- amorphous InGaZnO4 of low density (5.24 g/cm³), In atom (neighbours O at 2.08, 2.09, 2.21, 2.23, 2.29 and 2.56 Å; nearest metal Zn at 2.84 Å; 5.76 Å from the defect) at an O vacancy (charge +1; the missing O was bonded to 1 In, 1 Ga and 1 Zn; nearest metals In at 2.3 Å, Zn at 2.6 Å, Zn at 2.8 Å, Ga at 2.9 Å and In at 3.1 Å): HSE06 on r²SCAN geometries (remark: not checked against measurements; a learned potential made the glass; it may ionize in a larger cell; this method's Ga and In couplings were 30 to 70% too small in two measured radicals; the isotropic part lacks core polarization; this form is never the stable one in HSE06) isotropic ¹¹⁵In hyperfine coupling 78.5 MHz, principal ¹¹⁵In hyperfine value (smallest in size) 78.0 MHz, principal ¹¹⁵In hyperfine value (middle in size) 78.0 MHz, principal ¹¹⁵In hyperfine value (largest in size) 79.6 MHz